First-principles data

## WGeSi (I4mm), silicon-site zinc, 1 of 9 replaced
GGA-PBEsol results
a: 3.254 Å
cell parameter along the c axis: 8.058 Å
avg. dopant–NN distance (10 neighbors): 2.680 Å
relative change in mean atomic volume: 0.386 %

## Ge₃Si (P6₃mc), neutral missing germanium atom (next to 1 Ge and 3 Si), supercell size: 32 atoms, chemical potential limit: Ge-rich
SCAN results
remark: doubtful: it includes the strain energy of another functional's geometry
E_f: 3.5 eV

## Sc₂PCl₂I, isolated sheet
HSE results
CBM depth below vacuum: 3.2 eV

## 1T-platinum ditelluride, neutral oxygen in an interstitial position, supercell size: 27 atoms, chemical potential limit: Te-rich
r²SCAN+D3(BJ) results
E_f: -0.1 eV

## intermetallic TiCoCuAl (P4mm), (110) surface plane, slab thickness = 7.9 Å
GGA-PBEsol results
specific surface energy: 1.9 J m-2

## In₄AlP₃Sb₂ (R3m), (112̄0) surface plane, slab thickness = 8.6 Å
DFT-LDA results
computed lowest direct band-gap energy E_dir: 0.990 eV

## Al₅P₂As₃ (Cm), arsenic-site tellurium (site 3 of 3), 1 of 9 replaced
PW91 results
remark: doubtful: it includes the strain energy of another functional's geometry
ΔE_sub: 1.4 eV

## Pt₂GeSi (Pmc2₁), germanium-site antimony, 1 of 8 replaced
GGA-PBE results
remark: doubtful: it includes the strain energy of another functional's geometry
ΔE_sub: 1.2 eV